Computed values

Crystal	Symmetry	Case	Theory	Remark	Result
Zr2V2C3Si	Imm2	-	hybrid DFT (HSE06)	-	DOS within ~0.2 eV of EF 0.327 states/eV per atom
Au1 Ta1	P4/mmm	-	hybrid DFT (HSE06)	-	E_f -0.02 eV/atom
Si2 V1 W1	P6̄m2	-	PET-OMAD-S (machine-learned potential)	without LO-TO splitting	highest-frequency Γ mode without LO–TO splitting 445 cm-1
As1 Na1 Se2	R3m	-	DFT (r2SCAN)	-	CBM effective mass 0.17 m₀
Hf3 O8 Pb1	Immm	-	SCAN+rVV10	-	calculated VBM–CBM gap 1.84 eV
Au1 Ba1 Sb1 Sr1	F4̄3m	-	DFT-PBEsol	without LO-TO splitting	highest-frequency Γ mode without LO–TO splitting 109 cm-1
Ca1 Mg2 O4 V1	Cmmm	-	hybrid DFT (HSE06)	not the ground state	E_f -2.68 eV/atom
As1 Li1 Sr1	P6₃/mmc	-	hybrid DFT (HSE06)	-	a-axis length 4.478 Å; unit cell dimension c 8.184 Å; calculated density 3.960 g/cm³; average nearest-neighbour interatomic distance 2.823 Å
ThSe2Cl2	C2/m	+3% biaxial strain in the (001) plane	r2SCAN+D3(BJ)	-	wavenumber of the lowest-lying optical phonon at the Brillouin zone centre (negative if imaginary) 28.34 cm-1
CdGaSbSe	R3m	-	hybrid DFT (HSE06)	-	wavenumber of the lowest-lying optical phonon at the Brillouin zone centre (negative if imaginary) 42.77 cm-1
Ca1 Ni1 Rh1 Si2	I4̄m2	uniaxial strain ∥ [110]: -1.2%	hybrid DFT (HSE06)	-	DOS within ~0.2 eV of EF 0.409 states/eV per atom; strain energy per atom 0.960 meV/atom; σ (uniaxial, tension positive) -1.537 GPa
Au1 Si3 Sr1	I4mm	-	SOGGA	-	DOS within ~0.2 eV of EF 0.251 states/eV per atom
Be2 Mg2 Se3 Te1	R3m	-	DFT-PBEsol	-	E_f -0.76 eV/atom
Cu1 Pd2 Sc1	P4/mmm	-	PET-OMAD-S (machine-learned potential)	-	E_f -0.72 eV/atom
Ba1 S3	Aea2	uniaxial strain ∥ [010]: -1.2%	DFT-PBEsol	doubtful	mean electronic dielectric constant ε∞ 5.422; static refractive index n(0) averaged over directions 2.329
Nb1 Pt2	Immm	-	PET-MAD-S 1.6 (machine-learned potential)	-	wavenumber of the lowest-lying optical phonon at the Brillouin zone centre (negative if imaginary) 98.56 cm-1
Al3 In1 N4	Pm	-	DFT (r2SCAN)	-	shortest N nearest-neighbour distance 1.835 Å; distance from nitrogen to the furthest atom in its first coordination sphere 2.159 Å
Au1 Ca1 Y2 Zn2	I4mm	-	MACE-MPA-0 (machine-learned potential)	-	Voigt–Reuss–Hill shear modulus 27.55 GPa; VRH Young's modulus 69.55 GPa; second-order elastic constant C11 90.84 GPa; second-order elastic constant C12 23.96 GPa; second-order elastic constant C13 32.10 GPa; second-order elastic constant C33 81.23 GPa
Ba2 Fe1 La1 O6	Fm3̄m	-	SCAN	not the ground state	E_f -2.75 eV/atom
As1 Br1 Ca1 Mg1	P4/nmm	-	DFT-PBEsol	without LO-TO splitting	highest-frequency Γ mode without LO–TO splitting 280 cm-1
Na2InAlSeS3	P1	-	DFT (r2SCAN)	-	calculated density 2.977 g/cm³; average nearest-neighbour interatomic distance 2.428 Å; a-axis length 6.420 Å; b 6.494 Å; unit cell dimension c 6.605 Å; average bond length from Se to its 4 closest atoms 2.690 Å
Nb1 Pt1	P2/m	-	DFT (r2SCAN)	-	average Pt-site bond length (12 nearest neighbors) 2.840 Å
Br1 C3 N1	P2₁/m	under 2 GPa	HSE06+D3	without LO-TO splitting	highest-frequency Γ mode without LO–TO splitting 2398 cm-1
VRhGa	I4mm	-	HSE03	-	average volume per atom 13.5 Å³ per atom